| crystal | system | theory | remark | result |
|---|---|---|---|---|
| bare MgO(100) | Cl atom (bonded to Si, and to Mg of the surface; Cl-Si 2.13 Å, Cl-surface Mg 2.74 Å) of intact adsorbed Si2Cl6, coverage 0.71 per nm² | r2SCAN on r2SCAN+rVV10 geometries | a bond of the surface opens | Bader charge on Cl in the ground state -0.76 e; Bader charge of Cl with the core hole (hole charge included) -0.02 e; adsorbate Bader electron gain in the core-hole state (overstates charge transfer) 0.13 |
| bare amorphous InGaZnO4 | Cl atom (bonded to In) of intact adsorbed InCl3, coverage 0.86 per nm² | r2SCAN on r2SCAN+rVV10 geometries | one small patch, and a learned potential made the glass | Bader charge on Cl in the ground state -0.58 e; Bader charge of Cl with the core hole (hole charge included) 0.11 e; adsorbate Bader electron gain in the core-hole state (overstates charge transfer) 0.20 |
| clean α-Al2O3(0001) slab | Cl atom (bonded to Al of the surface) of reacted SiCl4 (split into Cl3Si (on Al and O) and Cl (on Al)), surface coverage 0.73 nm⁻² | r2SCAN on r2SCAN+rVV10 geometries | other products may be lower | Bader charge on Cl in the ground state -0.84 e; Bader charge of Cl with the core hole (hole charge included) 0.03 e; adsorbate Bader electron gain in the core-hole state (overstates charge transfer) 0.13 |
| pristine RuAl (110) facet | Cl atom (bonded to Al and 2 Ru of the surface; one of 2 alike) of reacted SiCl4 (split into Cl2Si (on Ru) and 2 × Cl (on Al and Ru)), surface coverage 1.00 nm⁻² | r2SCAN on r2SCAN+rVV10 geometries | other products may be lower | Bader charge on Cl in the ground state -0.64 e; Bader charge of Cl with the core hole (hole charge included) -0.11 e; adsorbate Bader electron gain in the core-hole state (overstates charge transfer) 0.56 |
| bare Si(111), with adatoms and rest atoms (2×2) | Cl atom (bonded to Si of the surface) of reacted HfCl4 (split into Cl3Hf (on Si) and Cl (on Si)), surface coverage 0.65 nm⁻² | r2SCAN on r2SCAN+rVV10 geometries | the real surface's full reconstruction is left out; other products may be lower | Bader charge on Cl in the ground state -0.76 e; Bader charge of Cl with the core hole (hole charge included) -0.04 e; adsorbate Bader electron gain in the core-hole state (overstates charge transfer) 0.23 |
| α-cristobalite SiO2(101) with 4.9 single silanols per nm² | Cl atom (in Cl2OV; bonded to V; one of 2 alike) of the adsorbed product of the step O-H* + VOCl3 → O-VOCl2* + HCl, coverage 0.61 per nm² | r2SCAN on r2SCAN+rVV10 geometries | the product may have lower forms | Bader charge on Cl in the ground state -0.44 e; Bader charge of Cl with the core hole (hole charge included) 0.15 e; adsorbate Bader electron gain in the core-hole state (overstates charge transfer) 0.21 |
| hydroxylated monoclinic HfO2(-111), with 2.3 terminal OH and 2.3 bridging OH per nm² | Cl atom (bonded to Hf; one of 2 alike) of intact adsorbed HfCl4, coverage 0.76 per nm² | r2SCAN on r2SCAN+rVV10 geometries | partly dissociated, with a bond stretched by over 18%; at best metastable, as a reacted form is lower; a bond of the surface opens | Bader charge on Cl in the ground state -0.62 e; Bader charge of Cl with the core hole (hole charge included) 0.08 e; adsorbate Bader electron gain in the core-hole state (overstates charge transfer) 0.17 |
| clean Si-Co-Si trilayer-terminated CoSi2(111) | Cl atom (in BCl2; bonded to B, and to Si of the surface) of reacted BCl3 (split into BCl2 (on Co and Si) and Cl (on Co and Si)), surface coverage 0.91 nm⁻² | r2SCAN on r2SCAN+rVV10 geometries | other products may be lower | Bader charge on Cl in the ground state -0.68 e; Bader charge of Cl with the core hole (hole charge included) -0.07 e; adsorbate Bader electron gain in the core-hole state (overstates charge transfer) 0.61 |
| bare Al(111) | Cl atom (bonded to Hf; one of 2 alike) of intact adsorbed HfCl4, coverage 0.91 per nm² | r2SCAN on r2SCAN+rVV10 geometries | - | Bader charge on Cl in the ground state -0.62 e; Bader charge of Cl with the core hole (hole charge included) 0.02 e; adsorbate Bader electron gain in the core-hole state (overstates charge transfer) 0.71 |
| bare Ru(0001) slab | Cl atom (bonded to 3 Ru of the surface) of reacted BCl3 (split into BCl2 (on Ru) and Cl (on Ru)), surface coverage 0.99 nm⁻² | r2SCAN on r2SCAN+rVV10 geometries | other products may be lower | Bader charge on Cl in the ground state -0.47 e; Bader charge of Cl with the core hole (hole charge included) -0.03 e; adsorbate Bader electron gain in the core-hole state (overstates charge transfer) 0.61 |
| clean (010)-oriented NiSi surface (Pnma convention, b shorter than a and c) | Cl atom (in Cl2Ge; bonded to Ge) of reacted GeCl4 (split into Cl3Ge (on Ni and Si) and Cl (on Si)), surface coverage 0.89 nm⁻² | r2SCAN on r2SCAN+rVV10 geometries | the thin slab distorts; the surface is metastable, as it has a lower form; other products may be lower | Bader charge on Cl in the ground state -0.51 e |
| NH2-terminated AlN(0001) with NH3 replacing NH2 on one in four of the top Al atoms | Cl atom (bonded to B; accepting 2 H bonds from N; one of 3 alike) of intact adsorbed BCl3, surface coverage 1.00 nm⁻² | r2SCAN on r2SCAN+rVV10 geometries | the slab has an unscreened polarization field | Bader charge on Cl in the ground state -0.71 e; Bader charge of Cl with the core hole (hole charge included) 0.03 e; adsorbate Bader electron gain in the core-hole state (overstates charge transfer) 0.15; spread of the Cl 2p3/2 initial-state shifts across like atoms (highest minus lowest) 0.21 eV |